Relaxed structures from a DFT study of F2 adsorbed on hydroxylated wurtzite ZnO(0001), with 5.6 bridging OH per nm²

They can include metastable forms and reference structures, such as a clean host or a free molecule. Learned potentials proposed many of the starting structures, and made any amorphous part.

A slab (F2H12O54Zn48), relaxed in r2SCAN+rVV10 with the first 54 atoms held:
116
Lattice="11.174 0 0 -5.587 9.677 0 0 0 29" pbc="T T F"
H 0.863 1.576 5
H 6.45 1.576 5
H 0.863 4.802 5
H 6.45 4.801 5
H 0.863 8.027 5
H 6.45 8.027 5
O 0.86 1.577 5.964
O 6.447 1.577 5.964
O 3.672 3.197 5.997
O 9.259 3.197 5.997
O 0.86 4.803 5.964
O 6.447 4.803 5.964
O -1.915 6.423 5.997
O 3.672 6.423 5.997
O 0.86 8.028 5.964
O 6.447 8.029 5.964
O -1.915 9.648 5.997
O 3.672 9.649 5.997
Zn 4.475 1.585 6.592
Zn 10.062 1.585 6.592
Zn 1.898 3.19 6.626
Zn 7.486 3.19 6.626
Zn -1.112 4.81 6.592
Zn 4.475 4.81 6.592
Zn -3.688 6.416 6.626
Zn 1.899 6.416 6.626
Zn -1.112 8.036 6.592
Zn 4.475 8.036 6.592
Zn -3.688 9.642 6.626
Zn 1.898 9.642 6.626
O 4.606 1.587 8.586
O 10.193 1.587 8.586
O 1.752 3.179 8.559
O 7.339 3.179 8.559
O -0.981 4.812 8.586
O 4.606 4.812 8.586
O 1.752 6.405 8.559
O 7.339 6.405 8.559
O -0.981 8.038 8.586
O 4.606 8.038 8.586
O -3.836 9.63 8.559
O 1.752 9.63 8.559
Zn 3.638 3.2 9.166
Zn 9.225 3.2 9.166
Zn -1.949 6.425 9.166
Zn 3.638 6.425 9.166
Zn -1.949 9.651 9.166
Zn 3.638 9.651 9.166
Zn 0.864 1.565 9.272
Zn 6.451 1.565 9.272
Zn 0.864 4.791 9.272
Zn 6.451 4.79 9.272
Zn 0.864 8.016 9.272
Zn 6.451 8.016 9.272
O 3.593 0.002 11.13
O 3.594 3.192 11.114
O 9.215 3.192 11.129
O -1.988 6.441 11.14
O 3.593 6.383 11.13
O 3.599 9.621 11.141
O 0.883 1.539 11.197
O 6.465 1.581 11.227
O 0.883 4.836 11.196
O 6.467 4.793 11.227
O 6.45 7.997 11.227
O 0.864 8.055 11.227
Zn 10.158 1.564 11.72
Zn -1.016 4.822 11.718
Zn 4.537 7.99 11.747
Zn -1.049 8.072 11.746
Zn 4.548 1.606 11.774
Zn 4.549 4.779 11.772
Zn 1.749 3.189 11.868
Zn 7.385 3.187 11.935
Zn 1.773 6.438 11.95
Zn -3.814 9.614 11.948
Zn 7.366 6.397 11.96
Zn 1.779 9.654 11.961
O 10.209 1.533 13.634
O -0.963 4.848 13.632
O 4.569 1.688 13.684
O 4.572 4.692 13.683
O 4.474 7.907 13.669
O -1.112 8.15 13.667
O 1.664 3.187 13.764
O 7.428 0.016 13.945
O 7.527 3.188 13.882
O 7.43 6.36 13.945
O 1.762 6.53 13.89
O -3.827 9.521 13.888
Zn -1.744 3.192 14.296
Zn -1.823 6.446 14.308
Zn 3.763 9.611 14.31
Zn 3.654 0.126 14.49
Zn 3.5 3.19 14.471
Zn 3.656 6.251 14.487
Zn 6.326 1.631 14.649
Zn 6.33 4.745 14.647
Zn 6.251 7.967 14.59
Zn 0.665 8.086 14.589
Zn 0.817 1.553 14.704
Zn 0.819 4.826 14.708
F 2.735 1.6 15.721
O -0.223 3.193 15.696
F 2.739 4.77 15.719
O 5.424 6.396 15.71
O -0.263 6.453 15.696
O 5.325 9.601 15.696
O -0.168 9.66 15.711
O 5.952 3.189 15.883
H -0.351 3.2 16.648
H 5.298 3.189 16.588
H -0.382 6.485 16.649
H 5.211 9.576 16.65
H 5.317 0.02 16.665
H 5.321 6.363 16.665

A slab (F2H12O54Zn48), relaxed in r2SCAN+rVV10 with the first 54 atoms held:
116
Lattice="11.174 0 0 -5.587 9.677 0 0 0 29" pbc="T T F"
H 0.863 1.576 5
H 6.45 1.576 5
H 0.863 4.802 5
H 6.45 4.801 5
H 0.863 8.027 5
H 6.45 8.027 5
O 0.86 1.577 5.964
O 6.447 1.577 5.964
O 3.672 3.197 5.997
O 9.259 3.197 5.997
O 0.86 4.803 5.964
O 6.447 4.803 5.964
O -1.915 6.423 5.997
O 3.672 6.423 5.997
O 0.86 8.028 5.964
O 6.447 8.029 5.964
O -1.915 9.648 5.997
O 3.672 9.649 5.997
Zn 4.475 1.585 6.592
Zn 10.062 1.585 6.592
Zn 1.898 3.19 6.626
Zn 7.486 3.19 6.626
Zn -1.112 4.81 6.592
Zn 4.475 4.81 6.592
Zn -3.688 6.416 6.626
Zn 1.899 6.416 6.626
Zn -1.112 8.036 6.592
Zn 4.475 8.036 6.592
Zn -3.688 9.642 6.626
Zn 1.898 9.642 6.626
O 4.606 1.587 8.586
O 10.193 1.587 8.586
O 1.752 3.179 8.559
O 7.339 3.179 8.559
O -0.981 4.812 8.586
O 4.606 4.812 8.586
O 1.752 6.405 8.559
O 7.339 6.405 8.559
O -0.981 8.038 8.586
O 4.606 8.038 8.586
O -3.836 9.63 8.559
O 1.752 9.63 8.559
Zn 3.638 3.2 9.166
Zn 9.225 3.2 9.166
Zn -1.949 6.425 9.166
Zn 3.638 6.425 9.166
Zn -1.949 9.651 9.166
Zn 3.638 9.651 9.166
Zn 0.864 1.565 9.272
Zn 6.451 1.565 9.272
Zn 0.864 4.791 9.272
Zn 6.451 4.79 9.272
Zn 0.864 8.016 9.272
Zn 6.451 8.016 9.272
O 3.581 3.176 11.138
O 9.164 3.205 11.133
O -1.998 6.416 11.107
O 3.61 6.427 11.129
O -2.006 9.647 11.108
O 3.601 9.63 11.131
O 0.873 1.605 11.218
O 6.452 1.556 11.239
O 0.869 4.819 11.236
O 6.471 4.781 11.22
O 0.889 8.02 11.221
O 6.503 8.023 11.216
Zn 10.136 1.586 11.685
Zn -1.049 4.827 11.739
Zn 4.558 4.794 11.682
Zn -1.042 8.031 11.68
Zn 4.598 8.031 11.719
Zn 4.535 1.551 11.757
Zn 1.767 3.207 11.97
Zn 7.354 3.17 11.967
Zn 1.796 6.42 11.958
Zn 7.383 6.401 11.96
Zn 1.784 9.627 11.96
Zn -3.808 9.658 11.95
O 10.085 1.594 13.603
O -1.132 4.846 13.648
O 4.54 4.781 13.6
O -1.057 8.045 13.562
O 4.689 8.033 13.636
O 4.465 1.516 13.676
O 1.756 0.104 13.882
O 7.415 6.302 13.893
O 1.9 6.448 13.931
O 1.848 9.584 13.939
O 7.352 3.107 13.966
O 1.768 3.288 13.965
Zn 3.693 3.178 14.317
Zn 9.272 3.208 14.311
Zn 3.803 6.443 14.316
Zn 3.767 9.607 14.319
Zn -1.891 6.52 14.542
Zn -1.948 9.531 14.497
Zn 6.219 1.517 14.643
Zn 0.653 1.62 14.58
Zn 6.276 4.775 14.579
Zn 0.675 7.998 14.587
Zn 0.626 4.885 14.659
Zn 6.437 8.048 14.752
O -0.205 6.464 15.605
O 10.887 0.004 15.703
O -0.305 3.206 15.681
O 5.272 3.188 15.689
O 5.351 6.389 15.686
F -2.914 8.063 15.723
O -0.194 9.603 15.673
H -0.422 3.22 16.636
H 5.148 3.174 16.643
H 5.229 6.354 16.639
H -0.21 9.303 16.597
H 10.759 0.03 16.655
H -0.121 7.092 16.826
F 0.027 7.689 17.651

A slab (F2H12O54Zn48, net moment 2 μB), relaxed in r2SCAN+rVV10 with the first 54 atoms held:
116
Lattice="11.174 0 0 -5.587 9.677 0 0 0 29" pbc="T T F"
H 0.863 1.576 5
H 6.45 1.576 5
H 0.863 4.802 5
H 6.45 4.801 5
H 0.863 8.027 5
H 6.45 8.027 5
O 0.86 1.577 5.964
O 6.447 1.577 5.964
O 3.672 3.197 5.997
O 9.259 3.197 5.997
O 0.86 4.803 5.964
O 6.447 4.803 5.964
O -1.915 6.423 5.997
O 3.672 6.423 5.997
O 0.86 8.028 5.964
O 6.447 8.029 5.964
O -1.915 9.648 5.997
O 3.672 9.649 5.997
Zn 4.475 1.585 6.592
Zn 10.062 1.585 6.592
Zn 1.898 3.19 6.626
Zn 7.486 3.19 6.626
Zn -1.112 4.81 6.592
Zn 4.475 4.81 6.592
Zn -3.688 6.416 6.626
Zn 1.899 6.416 6.626
Zn -1.112 8.036 6.592
Zn 4.475 8.036 6.592
Zn -3.688 9.642 6.626
Zn 1.898 9.642 6.626
O 4.606 1.587 8.586
O 10.193 1.587 8.586
O 1.752 3.179 8.559
O 7.339 3.179 8.559
O -0.981 4.812 8.586
O 4.606 4.812 8.586
O 1.752 6.405 8.559
O 7.339 6.405 8.559
O -0.981 8.038 8.586
O 4.606 8.038 8.586
O -3.836 9.63 8.559
O 1.752 9.63 8.559
Zn 3.638 3.2 9.166
Zn 9.225 3.2 9.166
Zn -1.949 6.425 9.166
Zn 3.638 6.425 9.166
Zn -1.949 9.651 9.166
Zn 3.638 9.651 9.166
Zn 0.864 1.565 9.272
Zn 6.451 1.565 9.272
Zn 0.864 4.791 9.272
Zn 6.451 4.79 9.272
Zn 0.864 8.016 9.272
Zn 6.451 8.016 9.272
O 3.595 0.004 11.132
O 3.595 3.193 11.117
O 9.222 3.193 11.13
O -1.985 6.439 11.142
O 3.595 6.382 11.132
O 3.602 9.623 11.142
O 0.881 1.538 11.2
O 6.466 1.581 11.227
O 0.881 4.838 11.2
O 6.466 4.794 11.227
O 6.45 7.996 11.23
O 0.864 8.057 11.23
Zn 10.165 1.563 11.721
Zn -1.009 4.823 11.721
Zn 4.543 7.99 11.745
Zn -1.044 8.073 11.745
Zn 4.557 1.606 11.778
Zn 4.557 4.78 11.778
Zn 1.762 3.188 11.861
Zn 7.394 3.188 11.922
Zn 1.785 6.439 11.947
Zn -3.802 9.614 11.946
Zn 7.373 6.397 11.96
Zn 1.786 9.655 11.961
O 10.204 1.534 13.64
O -0.971 4.849 13.64
O 4.559 1.693 13.692
O 4.56 4.689 13.692
O 4.468 7.906 13.669
O -1.119 8.154 13.669
O 1.648 3.19 13.759
O 7.428 0.023 13.948
O 7.535 3.189 13.866
O 7.428 6.356 13.948
O 1.759 6.54 13.889
O -3.828 9.516 13.888
Zn -1.749 3.191 14.303
Zn -1.827 6.455 14.315
Zn 3.76 9.604 14.315
Zn 3.652 0.13 14.498
Zn 3.486 3.191 14.468
Zn 3.652 6.252 14.498
Zn 6.325 1.637 14.647
Zn 6.325 4.744 14.646
Zn 6.249 7.963 14.591
Zn 0.662 8.094 14.591
Zn 0.817 1.551 14.712
Zn 0.817 4.829 14.712
F 2.706 1.605 15.72
O -0.246 3.192 15.697
F 2.706 4.774 15.721
O 5.398 6.399 15.712
O -0.276 6.461 15.695
O 5.311 9.599 15.695
O -0.188 9.662 15.712
O 5.992 3.191 15.895
H -0.386 3.192 16.648
H 5.333 3.192 16.594
H -0.396 6.496 16.648
H 5.191 9.568 16.648
H 5.305 0.022 16.668
H 5.305 6.364 16.668

A slab (F2H12O54Zn48, net moment 2 μB), relaxed in r2SCAN+rVV10 with the first 54 atoms held:
116
Lattice="11.174 0 0 -5.587 9.677 0 0 0 29" pbc="T T F"
H 0.863 1.576 5
H 6.45 1.576 5
H 0.863 4.802 5
H 6.45 4.801 5
H 0.863 8.027 5
H 6.45 8.027 5
O 0.86 1.577 5.964
O 6.447 1.577 5.964
O 3.672 3.197 5.997
O 9.259 3.197 5.997
O 0.86 4.803 5.964
O 6.447 4.803 5.964
O -1.915 6.423 5.997
O 3.672 6.423 5.997
O 0.86 8.028 5.964
O 6.447 8.029 5.964
O -1.915 9.648 5.997
O 3.672 9.649 5.997
Zn 4.475 1.585 6.592
Zn 10.062 1.585 6.592
Zn 1.898 3.19 6.626
Zn 7.486 3.19 6.626
Zn -1.112 4.81 6.592
Zn 4.475 4.81 6.592
Zn -3.688 6.416 6.626
Zn 1.899 6.416 6.626
Zn -1.112 8.036 6.592
Zn 4.475 8.036 6.592
Zn -3.688 9.642 6.626
Zn 1.898 9.642 6.626
O 4.606 1.587 8.586
O 10.193 1.587 8.586
O 1.752 3.179 8.559
O 7.339 3.179 8.559
O -0.981 4.812 8.586
O 4.606 4.812 8.586
O 1.752 6.405 8.559
O 7.339 6.405 8.559
O -0.981 8.038 8.586
O 4.606 8.038 8.586
O -3.836 9.63 8.559
O 1.752 9.63 8.559
Zn 3.638 3.2 9.166
Zn 9.225 3.2 9.166
Zn -1.949 6.425 9.166
Zn 3.638 6.425 9.166
Zn -1.949 9.651 9.166
Zn 3.638 9.651 9.166
Zn 0.864 1.565 9.272
Zn 6.451 1.565 9.272
Zn 0.864 4.791 9.272
Zn 6.451 4.79 9.272
Zn 0.864 8.016 9.272
Zn 6.451 8.016 9.272
O 3.584 3.174 11.136
O 9.163 3.207 11.131
O -2.002 6.425 11.108
O 3.605 6.43 11.133
O -1.997 9.634 11.12
O 3.601 9.635 11.132
O 0.876 1.601 11.217
O 6.453 1.563 11.238
O 0.871 4.819 11.238
O 6.466 4.783 11.218
O 0.885 8.025 11.229
O 6.494 8.028 11.214
Zn 4.539 1.552 11.748
Zn 10.138 1.589 11.686
Zn -1.05 4.825 11.723
Zn 4.554 4.795 11.68
Zn -1.038 8.02 11.682
Zn 4.593 8.033 11.724
Zn 7.372 6.398 11.945
Zn -3.811 9.653 11.945
Zn 1.77 3.201 11.961
Zn 7.356 3.174 11.966
Zn 1.797 6.42 11.958
Zn 1.791 9.635 11.955
O 10.09 1.622 13.606
O 4.528 4.789 13.6
O -1.136 4.883 13.636
O -1.049 8.049 13.585
O 4.666 8.044 13.645
O 4.473 1.515 13.669
O 1.764 0.1 13.877
O 7.396 6.322 13.882
O 1.87 6.453 13.949
O 1.849 9.614 13.943
O 7.352 3.138 13.966
O 1.776 3.273 13.956
Zn 3.694 3.176 14.314
Zn 9.273 3.236 14.31
Zn 3.789 6.446 14.318
Zn 3.773 9.634 14.32
Zn -1.934 6.527 14.515
Zn -1.952 9.555 14.512
Zn 6.231 1.543 14.627
Zn 0.659 1.634 14.568
Zn 6.263 4.789 14.576
Zn 0.624 4.892 14.592
Zn 0.699 8.044 14.578
Zn 6.426 8.058 14.739
O -0.279 6.535 15.596
O 10.899 0.039 15.7
O 5.265 3.197 15.687
O -0.311 3.275 15.675
O 5.345 6.4 15.689
F -2.911 8.068 15.719
O -0.205 9.633 15.677
H 5.14 3.175 16.64
H -0.428 3.309 16.629
H 5.236 6.353 16.642
H -0.264 9.369 16.609
H 10.78 0.073 16.653
H -0.35 7.24 16.866
F -0.263 7.76 17.71
